Q: What does HSE give for Cu2HgSnTeSe3 (space group Cm) (remark: doubtful: it includes the strain energy of another functional's geometry)?
A: The formation energy is -0.35 eV/atom.